{"compound": "iron cobalt boride FeCo3B4", "space_group": "Pm", "method": "r2SCAN", "calculated density [g/cm³]": 7.46, "energy above the lowest-energy combination of other phases [meV per atom]": 26, "cohesive energy per atom [eV per atom]": 5.71, "electronic DOS g(EF) [per eV per atom]": 0.27}
{"compound": "rubidium gold oxide Rb12Au6O", "space_group": "R-3", "system": "(0001) surface plane", "method": "r²SCAN+rVV10", "work function [eV]": 1.9}
{"compound": "intermetallic Sc3Mg4Al", "space_group": "Immm", "method": "r2SCAN", "volume per atom [Å³ per atom]": 22}
{"compound": "copper niobium oxide CuNbO3", "space_group": "C2/m", "method": "r²SCANh", "magnetic moment per atom [μ_B/atom]": 0.0}
{"compound": "AgInSnSe4", "space_group": "I-4", "system": "(101) surface", "method": "r²SCAN+rVV10", "E_surf [J m-2]": 0.5}
{"compound": "YAl2Ge2", "space_group": "P-3m1", "system": "(0001) surface", "method": "r2SCAN", "E_surf [J m-2]": 0.8}
{"compound": "intermetallic HfZn3", "space_group": "Cmcm", "system": "NSP calculation", "method": "r²SCAN+rVV10", "calculated density [g/cm³]": 10.03, "cohesive energy per atom [eV per atom]": 3.18, "electronic DOS g(EF) [per eV per atom]": 0.339}
{"compound": "Al7C3N3", "space_group": "P6_3mc", "method": "r2SCAN", "calculated density [g/cm³]": 3.08, "energy above the lowest-energy combination of other phases [meV per atom]": 110, "cohesive energy per atom [eV per atom]": 5.56, "electronic DOS g(EF) [per eV per atom]": 0.10, "experimental value": "density 3.102 g/cm³ (X-ray density, X-ray diffraction)"}
{"compound": "calcium bismuth telluride CaBi2Te4", "space_group": "R-3m", "method": "r²SCAN+rVV10", "remark": "without LO-TO splitting", "ω_max(Γ) [1/cm]": 199}
{"compound": "cementite-type Pd3Si", "method": "r2SCAN", "intrinsic resistivity at 300 K [μΩ-cm]": 24}
{"compound": "AgAlGeSe4", "space_group": "I-4", "method": "HSE06", "calculated minimum vertical gap between the valence and conduction bands [eV]": 2.50}
{"compound": "NaNi4(CO3)3(OH)3·3H2O", "space_group": "P6_3", "method": "r²SCAN+U, with HSE06's ε∞", "highest Γ-point phonon frequency including LO–TO splitting [1/cm]": 3733}
{"compound": "chalcopyrite BeSiP2", "method": "r²SCANh", "static εr": 9}
{"compound": "Ag2HgGeS4", "space_group": "Pc", "method": "AMSET without the carriers' screening of phonons (r²SCAN's bands fitted to HSE06's, with spin-orbit coupling)", "electron mobility at 600 K (AMSET) [cm²/Vs]": 70, "maximum n-type power factor at 600 K (AMSET) [μW/(cm K²)]": 3.2, "AMSET thermopower at n = 10¹⁹ cm⁻³ and T = 600 K [μV K⁻¹]": -179, "maximum figure of merit zT under electron doping at 600 K using an assumed lattice thermal conductivity": 0.17, "AMSET electron mobility along the second-best axis at 600 K [cm²/Vs]": 67, "Fröhlich scattering rate for electrons in the pristine material at 600 K [per ps]": 125.9}
{"compound": "Cu2Mg(PO4)2", "space_group": "P1", "system": "temperature: 300, mass of: Mg, mass: 63.5", "method": "Boltzmann equation in the hybrid HSE06, with Mg's mass set to 63.5", "remark": "without scattering by spins", "BTE-calculated LTC along the b axis at 300 K using the HSE06 hybrid functional with one element assigned a different mass [W/mK]": 5.25, "lattice thermal conductivity along the c axis at 300 K (BTE, HSE06) with the atomic mass of one element altered [W/mK]": 6.27}
{"compound": "beta-Ca2SiO4", "space_group": "P2_1/c", "method": "AMSET (on r²SCAN's bands)", "photodiode electron mobility μn [cm²/Vs]": 35.2, "mobility μp of holes in the photodiode material [cm²/Vs]": 0.6}